Simulation summary

Formula & Symmetry & Case & Method & Remark & Result \\
\hline
amorphous phase of In-Ga-Zn-O with 1:2:1 cation stoichiometry & - & H atom (of a hydroxyl; nearest O at 0.990 and 1.73 Å; its O has Ga at 1.95 Å (which has 5 O), Zn at 1.97 Å (4 O)) at interstitial H (charge +1; as a hydroxyl; nearest metals Zn at 2.2 Å, Zn at 2.6 Å, Ga at 2.7 Å, Ga at 2.8 Å and In at 2.9 Å) & DFT (r2SCAN) & such values missed their lab check, which had only other elements; a learned potential made the glass & NQCC C_Q for ²H 0.212 MHz; EFG asymmetry parameter η 0.05 \\
amorphous InGaZnO$_4$ with 6.9 OH/nm² & - & band of the O-H stretch of OH bonded to Ga and In (one mode per cell) at the reacting site before the step O-HfCl3* + H2O → O-HfCl2(OH)* + HCl (earlier: HfCl4 binds at O-H and loses Cl as HCl), slab model with a cell area of 1.2 nm² & DFT (PBEsol) & one small patch, and a learned potential made the glass; other bonds also changed, which the equation doesn't show & average length of the stretching bonds 0.975 angstrom \\
the reaction HI* → H* + I* on Mo(110) precovered with 1.8 CH2CHCHCH2 per nm² & - & 1.12 nm² cell & r²SCAN+rVV10//rev-vdW-DF2 & not checked against measurements; the layer has a lower arrangement that the search missed & energy change of the surface reaction, each species adsorbed on its own -2.95 eV \\
amorphous In-Ga-O with In:Ga = 1:2 & - & O atom (of a hydroxyl; neighbours Ga at 1.85 Å (which has 4 O), In at 2.25 Å (4 O); H at 0.973 Å; 0.97 Å from the defect) at interstitial H (charge -1; as a hydroxyl; nearest metals Ga at 2.5 Å, Ga at 2.6 Å, In at 2.7 Å, In at 3.2 Å and Ga at 3.2 Å) & HSE06 on r²SCAN geometries & such values missed their lab check; a learned potential made the glass; metals trap two of the electrons, and in HSE06 such forms are almost never as stable as charge +1 & oxygen-17 quadrupolar coupling C_Q -6.56 MHz; EFG asymmetry parameter η 0.85 \\
magnesium monoxide & - & Au dopant on a Mg site (AuMg), spin magnetic moments of 0 and 1 μB in charge states +3 and +2, respectively & hybrid DFT (HSE06) & such barriers missed their lab check, and real ones can be far lower & classical barrier for hole capture at charge state +2 (configuration-coordinate diagram) 0.10 eV; ΔE$_b$ for h⁺ capture (Marcus), initial charge state +2 0.10 eV \\
amorphous In-Zn-O with In:Zn = 5:1 & - & O atom (bonded to 4 In; 3.35 Å from the defect) at interstitial H (charge -1; as a hydroxyl; nearest metals Zn at 2.5 Å, In at 2.6 Å, In at 2.9 Å, In at 2.9 Å and In at 3.0 Å) & HSE06 on r²SCAN geometries & such values missed their lab check; a learned potential made the glass; it may ionize in a larger cell; metals trap two of the electrons, and in HSE06 such forms are almost never as stable as charge +1 & oxygen-17 quadrupolar coupling C_Q -1.89 MHz \\
BiSbTe3 & P2/m & Mn on Sb's site, an ordered alloy, with the pure elements as reservoirs & rev-vdW-DF2 with HSE06 band edges & an unsure finite-size correction; not checked against measurements & E$_{form}$ (E$_F$ at midgap) 0.10 eV; equilibrium charge state for a mid-gap Fermi level -1 e \\
a single Au adatom on Re(0001) & - & - & r²SCAN+rVV10 & this method missed its lab check on metal adatoms & energy of adsorption from the free atom (negative for stable adsorption) -3.928 eV \\
zirconium(IV) silicate & I4$_1$/amd & Y–Y defect pair (YZr–YZr), global-minimum configuration found for each charge state & hybrid DFT (HSE06) & the pair may not be bound; not checked against measurements & minimum eigenvalue of the elastic dipole tensor P(q = -2), electron chemical potential at the VBM (positive for a defect that expands the host) 24.1 eV; P$_2$ (principal elastic dipole components ordered P$_1$ ≤ P$_2$ ≤ P$_3$, positive = expansive), q = -2, E$_F$ = E$_{VBM}$ 24.2 eV; largest principal value of the elastic dipole tensor in charge state -2 with the Fermi level at the VBM (positive for lattice expansion) 27.8 eV \\
F_O defect in a-In-Ga-O (In/Ga = 1/1) & - & O site, originally CN = 4 with r(Ga–O) = 1.98, 2.04 Å and r(In–O) = 2.16, 2.54 Å & DD-PBE0 & a learned potential made the glass; not checked against measurements; one site in one model & Fermi level, counted upwards from the conduction band minimum, at which the ion takes two electrons and parts into a neutral O vacancy and a distant ion (charge +1) 0.52 eV \\
amorphous SiOₓ with x = 1.75 (modelled as Si40O70) & - & one NH3 molecule, at one cell's bottleneck, in a ring of 8 Si and 8 O atoms, centred 2.12 Å from the nearest atom of the undisturbed glass, closest contact H to O 2.26 Å & PBE0-D3(BJ) on r²SCAN+rVV10 geometries & not checked against measurements; the glass is a bond-switching model & permeation energy barrier ΔE$_{perm}$ (top of the easiest pathway through the glass, with the free gas as zero) 0.65 eV; activation energy for diffusion, from the most stable site to the top of the easiest path through the glass 1.32 eV \\
CoSi2 & Fm-3m & interstitial Rh & optB86b-vdW on r²SCAN geometries & not checked against measurements; it pushes an atom of Co off its site & dissolution energy of Rh, referenced to bulk Rh -0.58 eV \\
rutile SnO$_2$(110) hydroxylated to 4.7 terminal OH and 4.7 bridging OH per nm² & - & Ga atom (in C2H6Ga; bonded to 2 C, and to 2 O of the surface) of the adsorbed product of the step O-H* + GaMe3 → O-GaMe2* + CH4, θ = 0.78 nm⁻² & r²SCAN+rVV10 & the product may have lower forms & d(Ga–C) 1.96 angstrom; smallest r(Ga–O) to a substrate atom 1.95 angstrom; distance from Ga to the farthest surface O atom bonded to it 2.03 angstrom; Δz above the uppermost heavy atom of the adsorbate-free surface 1.0 angstrom \\
Mn migration along the hcp Ru (11$\bar{2}$1)[1$\bar{1}$00] symmetric tilt GB & - & - & DFT (r2SCAN) & this method missed its lab check & diffusion activation energy along [1$\bar{1}$00], including any defect formation 3.21 eV; diffusion activation energy along [11$\bar{2}$$\bar{6}$], including any defect formation 3.21 eV; activation energy in the easiest direction minus the bulk value -1.77 eV; activation energy in the easiest direction minus the bulk value, plus the segregation energy -2.14 eV \\
the reaction SiHCl3* → SiHCl2* + Cl* on Si-terminated tetragonal MoSi2(112) precovered with 14.5 F per nm² & - & 1.24 nm² cell & harmonic transition-state theory on RPBE//rev-vdW-DF2 & the layer has a lower arrangement that the search missed; the surface itself rearranges; the layer rearranges into a higher form than its reference, and a lower one may exist; may include a further rebuilding of the surface & log10 γ (reaction probability per gas-phase collision with the surface, no blocking by the layer, 300 °C) -43.8 \\
H_i in the interfacial region of HfO$_2$ on Si(001) & - & 0.1 Å into the amorphous HfO2 from interface 2, the lower (001) face of Si against HfO2, bonded to 2 Si at charge +1, bonded to 1 Si at charge -1 & hybrid DFT (HSE06) & one site in one model; its rebonding leaves an atom further out short of a bond; this method missed its lab check & effective correlation energy U (negative for negative-U behavior), charge state 0 -0.55 eV \\